Computed values

wurtzite zinc oxide, vanadium atom occupying a Zn lattice site, charge +2, spin 1/2, about Cs symmetry, nucleus: Zn with 4 O at 1.93 to 2.11 Å, 3.27 Å from the atom with the most spin, mean of 2 alike
functional: r2SCAN on HSE06 geometries
remark: the isotropic part lacks core polarization
isotropic hyperfine coupling constant of ⁶⁷Zn: 5.89 MHz
⁶⁷Zn dipolar hyperfine coupling T (A∥ = a_iso + 2T): 0.35 MHz